Calculated properties

Calculations on CsTaP2O8 (C2/m, no. 12) with r2SCAN shifted to the HSE06 gap yield a photon energy at which the direct absorption coefficient reaches 1 μm⁻¹ of 5.30 eV, a computed optical absorption onset relative to Eg of 0.18 eV, a photon energy at which the direct absorption coefficient reaches 10 μm⁻¹ of 5.47 eV, a direct absorption coefficient at 589 nm of 0.00 per μm and a limiting efficiency of a 0.5-micrometre-thick solar cell based on the direct absorption spectrum of 0.0 %.

Calculations on InY4Si3 (Pmm2, no. 25) with r2SCAN yield an electron occupation of the 4d subshell per yttrium atom of 2.1, an occupied Y 4d band centre relative to EF of -1.93 eV, an electron occupation of the 5s subshell per indium atom of 1.1, an occupied In 5s band centre relative to EF of -5.97 eV, an electron occupation of the 5p subshell per indium atom of 2.3 and an occupied In 5p band centre relative to EF of -2.31 eV.